DFT results

At the r2SCAN level, nickel monogermanide (Pnma) (MnP-type, b < a < c, uniaxial tension along [100], all other stress components relaxed) shows a volumetric strain at a tensile strain of 15% of 1.7 %, a volumetric strain at a tensile strain of 17.5% of 1.9 %, a volumetric strain at a tensile strain of 20% of 2.2 %, a volumetric strain at a tensile strain of 22.5% of 2.4 %, a volumetric strain at a tensile strain of 24% of 2.5 % and a volumetric strain at a tensile strain of 25% of 2.6 %.